Compound; Case; Method; Remark; Result
Si0.5Ge0.5 (100) (2×1) dimer-reconstructed surface, one H per dimer atom, partly F-substituted (4.9 F/nm² in place of H); recoil ejection of Ge from the surface, kick along the outward normal to the Ge atom, which has 2 Ge-Si and 1 Ge-Ge bonds to the surface and lies 2.62 Å below the highest atom, 1.22 nm² cell at 0 K, one trajectory after a recoil of 7.486 eV; r2SCAN molecular dynamics; -; "force pulling the Ge back (at 11.8 fs) 2.40 eV/Å; force pulling the Ge back (at 23.8 fs) 3.33 eV/Å; force pulling the Ge back (at 38.8 fs) 3.25 eV/Å; force pulling the Ge back (at 56.8 fs) 2.05 eV/Å; force pulling the Ge back (at 79.3 fs) 1.10 eV/Å; force pulling the Ge back (at 104.8 fs) 0.69 eV/Å"
amorphous GaZnO_x (Ga/Zn = 5/1); O atom (bonded to 2 Ga and 2 Zn at 1.82 to 2.29 Å), pristine structure from quench run 3; LAK on r2SCAN geometries; "such values missed their lab check; a learned potential made the glass; the sign means little, as η is near 1"; quadrupole coupling C_Q of ¹⁷O 3.24 MHz
a single Au adatom on Ru(0001) under 1.5% of biaxial compression; -; r2SCAN+rVV10; "not checked against measurements; the program warned about an electronic state"; hopping diffusion barrier in the easiest direction 0.105 eV
(111) surface of TiN with a full NH overlayer where the next nitrogen layer would lie; "Cl atom (in BCl2; bonded to B; accepting 2 H bonds from N; one of 2 alike) of the adsorbed product of the step N-H* + BCl3 → N-BCl2* + HCl, θ = 1.08 nm⁻²"; r2SCAN on r2SCAN+rVV10 geometries; "an idealized termination; the product may have lower forms"; Bader charge of Cl (ground state) -0.72 e
amorphous In-Ga-Zn-O (In:Ga:Zn = 1:3:2); "O atom (bonded to 2 Ga and 1 Zn; 3.50 Å from the defect) at interstitial H (charge +1; as a hydroxyl; nearest metals Ga at 2.4 Å, Zn at 2.6 Å, In at 3.0 Å, Ga at 3.1 Å and Zn at 3.3 Å)"; r²SCAN; "such values missed their lab check; a learned potential made the glass"; "quadrupole coupling C_Q of ¹⁷O 5.24 MHz; field-gradient asymmetry η 0.09"
clean InN(0001)-(2×2) with In adatoms; "reaction Ga(C2H5)3(g) → Ga(C2H5)2* + C2H5* (dissociative adsorption; Ga(C2H5)2 goes to the In adatom and C2H5 to the In rest atom) at an adatom and the nearest rest atom (bare In and bare In), 1.30 nm² surface cell"; RPBE//r2SCAN+rVV10; "not checked against measurements; its electronic state is in doubt"; "adsorption energy before reaction (negative if bound) 0.25 eV; reaction energy (from the separated reactants to the product) 0.17 eV"
a-GeO2; one H2O molecule, guest at the saddle point, in the migration bottleneck of one glass model, centred 2.01 Å from the nearest atom before gas insertion, tightest contact H to O 1.93 Å; r2SCAN+rVV10; "a learned potential made the glass; one of the path's saddles is unconfirmed, so the barrier may be too low; a lower path may be missing"; "harmonic wavenumber of the guest with the glass held still (highest mode) 3770 cm-1; harmonic wavenumber of the guest with the glass held still (2nd highest mode) 3680 cm-1; harmonic wavenumber of the guest with the glass held still (3rd highest mode) 1550 cm-1; harmonic wavenumber of the guest with the glass held still (4th highest mode) 660 cm-1; harmonic wavenumber of the guest with the glass held still (5th highest mode) 560 cm-1; harmonic wavenumber of the guest with the glass held still (6th highest mode) 330 cm-1"
BN (boron nitride); boron recoil atom, hexagonal BN structure, atom with 3 N neighbours, 192 atoms at 0 K, lattice from r2SCAN+rVV10, recoil direction [-1 0.31 0.69 0.57] (47° from a bond), passing 0.8 Å from the N atom 4.0 Å along the path, one run with a 42.8 eV recoil; HSE06 on r2SCAN geometries; "not checked against measurements; run without spin, though a magnetic state lies lower"; energy stored in the relaxed damage 19.01 eV